DFT results

monoclinic VPt4Pd2 (C2/m), neutral antisite vanadium on the Pd sublattice, 28-atom cell, from the pure elements; DFT-PBEsol; ΔE_f: -0.90 eV
trigonal Zr3TiAs4 (P3m1), neutral vacancy on the As sublattice (site 1 of 4), 32-atom cell, from the pure elements; DFT-PBEsol; ΔE_f: 3.66 eV
orthorhombic V11Mo (Immm), neutral vacancy on the vanadium sublattice (site 1 of 5), 24-atom cell, Mo-rich; DFT-PBEsol; ΔE_f: 2.87 eV
tetragonal La8Sn5P (I-4), neutral vacancy on the La sublattice (9-fold site), 28-atom cell, from the pure elements; r2SCAN+SOC (remark: doubtful: it includes the strain energy of another functional's geometry); ΔE_f: 2.46 eV
cubic TiRuCoGe (F-43m), neutral antisite Ge on the Co sublattice, 32-atom cell, from the pure elements; DFT-r2SCAN; ΔE_f: 2.44 eV
tetragonal RbMnSe2 (I-4m2), neutral vacancy on the Rb sublattice, 36-atom cell, from the pure elements; DFT-PBEsol; ΔE_f: 2.35 eV
Bi (P63/mmc), neutral Bi vacancy, 32-atom cell, from the pure elements; DFT-PBEsol; ΔE_f: 1.33 eV; vs measured: Bi (rhombohedral, R-3m): vacancy formation energy = 0.35 eV
hexagonal SrCaNI (P-6m2), neutral vacancy on the N sublattice, 32-atom cell, from the pure elements; DFT-PBEsol (remark: doubtful); ΔE_f: 3.07 eV